Simulation summary

Compound  Space group  Theory  Result
TaRuRhGe  I-4m2  r2SCAN  mean interband ε2 from 800 to 2500 nm 29
Ir2PtZn8  Cmmm  r2SCAN  volume 15 Å³/atom
Pd6Cu5Ge  Cmmm  r2SCAN  colour CIELAB (L*) 82; colour CIELAB (a*) 1; colour CIELAB (b*) 7; colour CIELAB (C*) 7
Sr2InBiN  P4/mmm  r2SCAN+rVV10  elastic constant (C11) 99.5 GPa; elastic constant (C12) 19.9 GPa; elastic constant (C13) 33.7 GPa; elastic constant (C33) 112 GPa; elastic constant (C44) 41.7 GPa; elastic constant (C66) 31.6 GPa
Pd5Au2Te  I4/mmm  r2SCAN  states at the Fermi level 0.62 per eV per atom
C15H15BrN4  P21/m  r2SCAN+rVV10  energy above hull 211 meV/atom; cohesive energy 4.93 eV/atom; density 1.60 g/cm³
Sr2IrNbO6  Fm-3m  r2SCAN  volume 13 Å³/atom
Bi2O2Se  C2/c  HSE06  computed least direct gap 1.91 eV; computed band gap with spin-orbit coupling 1.42 eV; computed least direct gap with spin-orbit coupling 1.71 eV
MgRhPd2B  P4/mmm  r2SCAN  quadrupole coupling size (B) 0.371 MHz; highest NQR line (B) 0.185 MHz
CsRbHgBr4  P21/m  r2SCAN+rVV10  mean Bader charge (Cs) 0.86 e; mean Bader charge (Rb) 0.86 e; mean Bader charge (Hg) 0.63 e; mean Bader charge (Br) -0.59 e
cubic InN  -  r2SCAN  sunlight absorbed by an opaque piece 78 %; daylight through a 10 nm film 71 %; mean interband ε2 from 800 to 2500 nm 3.2
RbIn2CrF6  Pnnm  r2SCAN+U  net moment 0.3 μB/atom